Compound & Case & Theory & Remark & Result \\
\hline
Ge(100)-(2×1), with one OH and one H on each dimer, and every OH on the same side of the row & band of the skeletal bend at Hf bonded to three N and O (mixed with the torsion of CH3 bonded to N; skeletal bend at N bonded to two C and Hf; one mode per cell) at the reacting site after the step O-H* + Hf(NMe2)4 → O-Hf(NMe2)3* + HNMe2, 1.3 nm² cell & r2SCAN+rVV10 & not checked against measurements; this method's intensities are noisy on Si and Ge, and weak ones by twofold or more; the product may have lower forms & infrared intensity (per cell, field normal to the surface) 3.2 km/mol \\
In-Ga-Zn oxide (amorphous, 1:4:1 metal atomic ratio) & O vacancy (charge +1; the missing O was bonded to 1 In and 2 Ga; nearest metals Ga at 1.8 Å, Ga at 2.0 Å, In at 3.1 Å, Ga at 3.2 Å and Zn at 3.3 Å) & HSE06 on r2SCAN geometries & not checked against measurements; a learned potential made the glass; this form is never the stable one in HSE06 & standard deviation of the whole ESR pattern from In, Ga and H hyperfine splittings 112.6 mT; standard deviation of the whole ESR pattern from In, Ga and H hyperfine splittings (without the nucleus that adds most) 7.6 mT; participation ratio of the spin (as a share of a cell of about 170 atoms) 0.025 \\
3R-MoS2 & point defect In_Mo & DD-RSH-CAM & this method missed its lab check & highest stable charge 0.00 e \\
bare W(110) & full inhibitor layer of C6H6 (bound by C6H6 → C6H5* + ½ H2), 1.48 nm² cell, 2.7 molecules per nm² & RPBE//r2SCAN+rVV10 & r2SCAN+rVV10 missed its lab check on layers' densities and losses & mean reaction energy per molecule 0.14 eV; reaction energy of putting back the most weakly held molecule 0.69 eV \\